Computed values

Formula  Space group  System  Theory  Result
SnGeO4  Cmmm  under uniaxial strain of +1% in the [100] direction  CHGNet 0.3.0 (machine-learned potential)  lowest zone-center optical phonon frequency (negative if imaginary) 103.5 cm-1
NaTaN2  R-3m  -  PBEsol  lowest zone-center optical phonon frequency (negative if imaginary) 62.62 cm-1; average high-frequency dielectric constant 8.992; n_avg (long-wavelength limit, mean over directions) 2.999